First-principles data

| Formula | Symmetry | Case | Method | Result | expt. |
|---|---|---|---|---|---|
| InAl3Te6 | P31 | - | r2SCAN meta-GGA | theoretical density 4.71 g/cc; energy relative to competing phases 12 meV atom⁻¹; cohesion energy 3.20 eV per atom | - |
| KCu15Zn8Sn8S32 | P-4, no. 81 | - | r²SCANh | theoretical density 4.46 g/cc; energy relative to competing phases 29 meV atom⁻¹ | - |
| BiAsS3 | Pnma, no. 62 | - | r²SCAN+rVV10 | theoretical density 5.09 g/cc; energy relative to competing phases 45 meV atom⁻¹; cohesion energy 3.24 eV per atom | - |
| Er8AgAl7O24 | P-1 | no spin | r²SCAN0 | theoretical density 8.25 g/cc | - |
| Ti4V2Au5C5 | P63/mmc | - | r2SCAN meta-GGA | theoretical density 10.99 g/cc; energy relative to competing phases 39 meV atom⁻¹; cohesion energy 5.79 eV per atom; DOS(EF) 0.35 per eV per atom | - |
| Pt5Hg4Bi4 | R-3m | - | r2SCAN meta-GGA | theoretical density 14.32 g/cc; energy relative to competing phases 82 meV atom⁻¹; cohesion energy 3.18 eV per atom; DOS(EF) 0.44 per eV per atom | - |
| LaMg2Ru | Cmcm | - | r2SCAN meta-GGA | theoretical density 5.17 g/cc; energy relative to competing phases 29 meV atom⁻¹; cohesion energy 3.60 eV per atom; DOS(EF) 0.76 per eV per atom | - |
| LaBO3 | Pnma | - | r2SCAN meta-GGA | theoretical density 5.30 g/cc; energy relative to competing phases -69 meV atom⁻¹; cohesion energy 7.07 eV per atom | LaBO3 (high-temperature monoclinic, P21/m): density = 5.12 g/cm³ (X-ray density) |
| Li2MgZr2N4 | R-3m, no. 166 | - | r2SCAN meta-GGA | theoretical density 4.77 g/cc; energy relative to competing phases 8 meV atom⁻¹; cohesion energy 5.37 eV per atom | - |
| CuTcO4 | I41/a, no. 88 | - | r²SCAN+U | theoretical density 4.62 g/cc; energy relative to competing phases 45 meV atom⁻¹ | - |
| ZrTa2 | I4/mmm, no. 139 | - | GGA-PBEsol | theoretical density 13.10 g/cc; energy relative to competing phases 46 meV atom⁻¹; DOS(EF) 1.37 per eV per atom | - |
| hafnium tungstate | P-3m1, no. 164 | - | r²SCAN+U | theoretical density 6.09 g/cc; energy relative to competing phases 52 meV atom⁻¹ | - |
| Zr2B3Bi | P-3m1, no. 164 | - | r²SCAN+rVV10 | theoretical density 8.03 g/cc; energy relative to competing phases 55 meV atom⁻¹; cohesion energy 6.42 eV per atom; DOS(EF) 0.22 per eV per atom | - |
| BiInSn6Te8 | R3m, no. 160 | - | r2SCAN meta-GGA | theoretical density 6.44 g/cc; energy relative to competing phases 18 meV atom⁻¹; cohesion energy 2.92 eV per atom | - |
| Ta5W17Ge2 | P4mm, no. 99 | - | r2SCAN meta-GGA | theoretical density 17.83 g/cc; cohesion energy 7.60 eV per atom; DOS(EF) 0.515 per eV per atom | - |
| K2Cd3Te4 | P-3m1, no. 164 | - | r²SCAN+rVV10 | theoretical density 4.91 g/cc; energy relative to competing phases 17 meV atom⁻¹; cohesion energy 2.55 eV per atom | K2Cd3Te4 (orthorhombic): density = 4.93 g/cm³ (193 K, calculated from X-ray cell) |